Calculated properties

Q: What does ωB97M-V//ωB97X-D3(BJ) give for gaseous Mo(iPrCp)H2 (name: dihydrido(isopropylcyclopentadienyl)molybdenum) (remark: a ground state's spin is unsure)?
A: The Mo 4d component of the MO hosting the attached electron after geometry relaxation of the anion is 70 %, the C 2p component of the MO hosting the attached electron after geometry relaxation of the anion is 25 %, the fraction of the excess-electron orbital not spanned by the occupied free-atom shells at the anion equilibrium geometry is 4 % and the RMS radius of the excess-electron orbital in the relaxed anion is 1.8 angstrom.

Q: What does r2SCAN+rVV10 give for the reaction H2S(g) → S(surface) + H2(g) on initially clean Ru(0001) after adsorption of 7.9 S atoms per nm² (simulation cell with a 0.76 nm² cross-section parallel to the surface) (remark: this method missed its lab check)?
A: The avg. reaction energy, zero to current coverage is -2.36 eV.

Q: What does rev-vdW-DF2 give for an ordered monolayer of the alkene C20H40 (Si-H* + R-CH=CH2 → Si-CH2CH2R*, R = octadecyl) on H-terminated Si(100)-(2×1) (one H per dimer atom) (3.38 molecules/nm², 2 per cell)?
A: The number of gauche defects in the chains is 0 per cell, the avg. no. of bonds to substrate is 1 per molecule and the mean d(C_mol–Si_surf) is 1.92 angstrom.

Q: What does RPBE//r2SCAN+rVV10 give for the reaction In(hfac)2* + F* + Hhfac(g) → In(hfac)3* + HF(g) at a top In atom (originally bonded to 6 F) on InF3 (01-12) (simulation cell with a 1.17 nm² cross-section parallel to the surface) (remark: not checked against measurements; a state may be metastable; crowded by its periodic images)?
A: The ΔE_rxn for the ligand-uptake step is 1.80 eV.

Task: estimate the DFT (r2SCAN) result for a Zn atom (bonded to 4 O; 3.76 Å from the defect) at an O vacancy (charge 0; the missing O was bonded to 4 Zn; nearest metals Zn at 1.5 Å, Zn at 1.5 Å, Zn at 1.8 Å, Ga at 2.9 Å and Zn at 3.0 Å) in amorphous gallium zinc oxide with an atomic Ga:Zn ratio of 1:2 (remark: not checked against measurements; a learned potential made the glass; with the core hole its sign may differ).
Answer: Zn 1s binding energy shift without final-state effects, relative to the Zn average in the defect-free film -0.60 eV and Zn 1s binding energy shift in the initial-state approximation, relative to the same atom without the defect -0.28 eV

Q: What does DFT (r2SCAN) give for H occupying an interstitial site at the CsCl-type RuAl Σ5 (310)/[001] symmetric tilt grain boundary (with 1.18 solute atoms per square nanometre)?
A: The minimum H-Ru distance is 1.84 angstrom, the Bader partial charge on the H solute is -0.26 e and the segregation-induced normal expansion of the grain boundary, relative to the undecorated boundary is 0.03 angstrom.

Q: What does RPBE on rescaled rev-vdW-DF2 geometries give for the Si-terminated IrSi(011) surface with one Si atom at 1.5 Å depth replaced by Br (b < a < c setting) (remark: the same calculation in rev-vdW-DF2 missed its lab check on pure metals; metastable, as the impurity lies over 1 eV lower away from the site)?
A: The incorporation energy of Br in place of Si (Br supplied by gaseous HBr minus ½ H2, displaced atom going to crystalline Si) is 4.48 eV.

Q: What does scalar-relativistic r2SCAN give for the Mn–Hf pair (neutral atoms, isolated) (lowest electronic state found, relative to the separated-atom limit) (remark: not checked against measurements)?
A: The E_int at R = 0.3 Å is 9916.2 eV, the E_int at R = 0.35 Å is 6585.3 eV, the E_int at R = 0.4 Å is 4456.8 eV, the E_int at R = 0.45 Å is 3087.9 eV, the E_int at R = 0.5 Å is 2197.3 eV and the E_int at R = 0.6 Å is 1179.9 eV.

Task: estimate the RPBE result for HCl adsorbed on Pt(111)-(2×2)-O with 0.25 ML O in fcc hollows (intact molecule, surface coverage 0.94 nm^-2) (remark: not checked against measurements; at best metastable, as a reacted form is lower in r2SCAN+rVV10).
Answer: E_ads (negative for stable adsorption) -0.06 eV

Q: What does DFT (r2SCAN) give for YPtGe in Pnma (r2SCAN structure, axes b < a < c)?
A: The specific Sharvin conductance, (001) plane is 0.343 ×10¹⁵ S/m², the specific Sharvin conductance, (100) plane is 0.387 ×10¹⁵ S/m², the specific Sharvin conductance, (010) plane is 0.544 ×10¹⁵ S/m², the specific Sharvin conductance, (110) plane is 0.501 ×10¹⁵ S/m², the specific Sharvin conductance, (101) plane is 0.370 ×10¹⁵ S/m² and the specific Sharvin conductance, (011) plane is 0.508 ×10¹⁵ S/m².

Task: estimate the transition-state theory on HSE06-D3(BJ)//r2SCAN+rVV10 result for the reaction O-H* + Mo(NtBu)2(NMe2)2 → O-Mo(NtBu)(NHtBu)(NMe2)2* (Mo(NtBu)2(NMe2)2 = bis(tert-butylimido)bis(dimethylamido)molybdenum) on amorphous SiO2 with 4.1 OH per nm² (1.45 nm² cell, gas at 10 Pa) (remark: r2SCAN+rVV10 missed its lab check on sticking probabilities; a lower path may exist; one patch of a glass that a learned potential made; the adsorbed and transition states count from slightly different forms of the surface; the reference surface relaxed to a lower form; the slab has a lower form; with estimated vibrations).
Answer: decadic logarithm of the rate coefficient in s⁻¹ for reaction out of the adsorbed state at 250 °C 8.1

Task: estimate the harmonic transition-state theory on RPBE//rev-vdW-DF2 result for the CH2C(O)CHNCH2O* + O* → CH2C(O)CHNCHO* + OH* step on the (111) surface of Cu.
Answer: log10 of the forward rate coefficient in s⁻¹ per surface site at 200 °C, for unit coverages of the reactants 5.3, log10 of the forward rate coefficient in s⁻¹ per surface site at 300 °C, for unit coverages of the reactants 6.7, log10 of the forward rate coefficient in s⁻¹ per surface site at 400 °C, for unit coverages of the reactants 7.7 and base-10 logarithm of the per-site reverse rate constant in s⁻¹ at 300 °C and unit coverages 2.3